| Compound | Space group | Case | Functional | Remark | Result | observed |
|---|---|---|---|---|---|---|
| InGaSe<sub>2</sub> | No. 160 | -1% equibiaxial strain in (0001) | PET-MAD-S 1.6+D3(BJ) (machine-learned potential) | - | energy relative to the unstrained cell 1.538 meV/atom; mean in-plane stress, positive in tension -0.984 GPa | - |
| V<sub>2</sub>MoO<sub>8</sub> | - | 2D slab, uniaxial ε = +0.5% along the shortest lattice translation | DFT-PBEsol | - | mean electron effective mass 0.88 electron masses | - |
| YInN2 | R-3m | - | MACE-MPA-0 (machine-learned potential) | - | formation energy -0.7 eV per atom | - |
| RhCo | R-3m | -3% biaxial strain in the (11-20) plane | DFT-PBEsol | doubtful | energy relative to the unstrained cell 38.09 meV/atom | - |
| GeSi<sub>5</sub>N<sub>8</sub> | No. 6 | (001)-plane biaxial strain: +2%, cell clamped out of plane | GFN1-xTB (tight binding) | - | calculated band gap 3.5 eV | - |
| MgZn<sub>3</sub>O<sub>4</sub> | No. 156 | (0001)-plane biaxial strain: +2.4%, cell clamped out of plane | PET-OMAD-S+D3(BJ) (machine-learned potential) | - | energy relative to the unstrained cell 12.95 meV/atom; mean in-plane stress, positive in tension 7.116 GPa | - |
| WV<sub>3</sub>O<sub>8</sub> | No. 12 | - | vdW-DF-C09 | - | net magnetic moment 0.4 μB per atom | - |
| zinc aluminate spinel | No. 227 | -1.2% equibiaxial strain in (001) | DFT-r2SCAN | - | density 4.668 g/cm³; mean distance to the nearest neighbour 1.904 Å; shortest distance from Zn to its first shell of neighbours 1.941 Å; longest distance from Zn to its first shell of neighbours 1.941 Å; strain normal to the (001) plane 1.301 % | unstrained ZnAl2O4 (gahnite, Fd-3m): density = 4.62 g/cm³ (298 K) |